Computed values

Q: What does HSE06 give for an N-vacancy defect near the interface of pseudomorphically strained Al0.5Ga0.5N on GaN(0001) (depth 4.2 Å in GaN, interface 1 = Ga-polar (0001) GaN meeting Al0.5Ga0.5N, 4 Ga nearest neighbours) (remark: one site in one model; a metastable level; this method missed its lab check)?
A: The (+2/+1) charge transition level above the VBM of Al0.5Ga0.5N is 0.86 eV and the trap depth below the Al0.5Ga0.5N conduction band edge, +2/+1 transition is 3.29 eV.